Calculated properties

At the r2SCAN+rVV10 level, an O vacancy near the interface of a-HfO2 on ML MoS2 (4.2 Å into the amorphous HfO2 from interface 1, at a site bonded to 3 Hf) (remark: one site in one model; shallow levels aren't counted; a lower structure may be missing) shows a lowest-energy charge state throughout the monolayer MoS2 gap of 2 e.
At the HISS level, the oxygen dangling bond (two aluminum neighbors) with added hydrogen close to the interface of amorphous Al2O3 on single-layer MoS2 (1.2 Å into the amorphous Al2O3 from interface 1) (remark: one site in one model; shallow levels aren't counted; a lower structure may be missing) shows a lowest-energy charge state throughout the monolayer MoS2 gap of 0.00 e.